Q: What does r2SCAN+U give for La2MnO4 [Cmce]?
A: The maximum local moment m_max is 4.04 μ_B, the magnetization is 0.00 T and the FM stabilisation energy against the most favourable competing order is -64.2 meV per magnetic atom.

Task: estimate the r²SCAN result for monoclinic BCuF6Tl [P2_1/m].
Answer: net spin moment 0.00 Bohr magnetons per atom